First-principles data

monoclinic ordered Al0.5In1.5SiS (C2, No. 5)
functional: DFT-LDA
conduction-band effective mass: 0.08 m_0

LaScSb (I4/mmm)
functional: DFT (r2SCAN)
density of states N(E) averaged over approximately E_F ± 0.2 eV: 1.308 states/eV per atom

trigonal Cs3H2I (P-3m1, No. 164)
functional: DFT (PBEsol)
calculated band gap: 2.5 eV

monoclinic BaTiAs2O8 (C2/m, No. 12)
functional: r²SCAN+D3(BJ)-ATM
enthalpy of formation: -2.3 eV atom⁻¹

triclinic CuAgIn2Se2Te2 (P1, No. 1)
functional: DFT (PBEsol)
minimum optical phonon frequency ω_min at the Γ point (imaginary modes negative): 40.08 1/cm

YRu2GeAs (I4mm)
functional: HSE03
volume per atom: 17 A^3/atom

Ti2BiSbAs2 (Cm)
functional: BEEF-vdW
volume per atom: 20 A^3/atom

cubic Au2Al (Fm-3m, No. 225)
functional: DFT-LDA
density of states N(E) averaged over approximately E_F ± 0.2 eV: 0.325 states/eV per atom
average Fermi velocity: 13.26 10⁵ m/s